Simulation summary

Cr2MnAuN (Pmm2) was studied in r2SCAN, where its log moment slope with log volume equals 0.74 and its hydrostatic bulk modulus equals 143 GPa.

Within r2SCAN+rVV10, hexagonal Y6GaSb2 (P-62m, no. 189) is found to have a log moment slope with log volume of 0.53 and a hydrostatic bulk modulus of 64.2 GPa.

tetragonal V2NiAl (P4/mmm, no. 123) was studied in r2SCAN, where its log moment slope with log volume equals 3.71 and its hydrostatic bulk modulus equals 152 GPa.

Within r2SCAN+U, monoclinic CaMnF4 (C2/c, no. 15) is found to have a log moment slope with log volume of 0.00 and a hydrostatic bulk modulus of 69.9 GPa.

rhombohedral Ca4La (R-3m, no. 166) was studied in r2SCAN, where its log moment slope with log volume equals 0.55 and its hydrostatic bulk modulus equals 19.2 GPa.

Within r2SCAN, orthorhombic YMnC2 (Cmcm, no. 63) is found to have a log moment slope with log volume of 0.99 and a hydrostatic bulk modulus of 169 GPa.

orthorhombic FeCoAlSi (Pmmm, no. 47) was studied in r2SCAN, where its log moment slope with log volume equals 6.84 and its hydrostatic bulk modulus equals 228 GPa.

monoclinic TiV2Se4 (C2/m, no. 12) was studied in r2SCAN, where its log moment slope with log volume equals 0.60 and its hydrostatic bulk modulus equals 70.8 GPa.

Within r2SCAN, rhombohedral SrRu2O8 (R-3, no. 148) is found to have a log moment slope with log volume of 0.05 and a hydrostatic bulk modulus of 24.3 GPa.

GdCu5 (P6/mmm) was studied in r2SCAN, where its log moment slope with log volume equals -0.04 and its hydrostatic bulk modulus equals 120 GPa.

CrRu3Ga2 (P4/mmm) was studied in r2SCAN, where its log moment slope with log volume equals 3.41 and its hydrostatic bulk modulus equals 225 GPa.

rhombohedral Pt3AlO8 (R-3m, no. 166) was studied in r2SCAN+rVV10, where its log moment slope with log volume equals 0.06 and its hydrostatic bulk modulus equals 53.3 GPa.

rhombohedral Fe4Ru8GaSi3 (R-3m, no. 166) was studied in r2SCAN, where its log moment slope with log volume equals 0.40 and its hydrostatic bulk modulus equals 259 GPa.

orthorhombic La2Co2Rh3B4 (Fmmm, no. 69) was studied in r2SCAN, where its log moment slope with log volume equals 4.16 and its hydrostatic bulk modulus equals 184 GPa.

Within r2SCAN, tetragonal Ta2VFe5B2 (P4/mbm, no. 127) is found to have a log moment slope with log volume of 8.26 and a hydrostatic bulk modulus of 210 GPa.

tetragonal Ca2Sc4Bi3O2 (I4/mmm, no. 139) was studied in r2SCAN, where its log moment slope with log volume equals 2.42 and its hydrostatic bulk modulus equals 67.9 GPa.